Simulation summary

* substitutional aluminum impurity at the Σ5 (310)[001] symmetric tilt grain boundary in face-centered cubic copper, 0.20 nm² of boundary per Al atom, tensile test along the boundary normal at T = 0 K, in-plane lattice constants held fixed, 40-site bicrystal, shortest in-plane dimension 3.6 Å, boundary separation 12 Å: r²SCAN (remark: not checked against measurements; too small to tell from the scatter between runs) change in the ideal tensile strength from the clean boundary's 9.5 %